According to PET-OMat-S (machine-learned potential), W2CoNi (space group Pmmm) has an atomic volume of 13.3 Å3/atom.
At the DFT-PBE level, LiScCoH5 (space group P4/nmm) (+3% biaxial strain in the (001) plane) shows an atomic volume of 8.8 Å3/atom.
At the PBE+U level, Eu2Au6Al3 (space group No. 167) shows an atomic volume of 20.9 Å3/atom.
According to DFT-PBE, Cd2AsBr (space group R3m) has an atomic volume of 33.1 Å3/atom.
According to MACE-MPA-0 (machine-learned potential), La2Ni8GaCu (space group No. 187) has an atomic volume of 14.8 Å3/atom.
At the PET-OMat-S (machine-learned potential) level, TiMoAlC (space group No. 164) (+2% biaxial strain in the (0001) plane) shows an atomic volume of 14.1 Å3/atom.
At the DFT (LDA) level, Fe2MnNiB4 (space group No. 6) shows an atomic volume of 7.6 Å3/atom.
According to DFT-PBEsol, In3AlN4 (space group P3m1) has an atomic volume of 14.2 Å3/atom.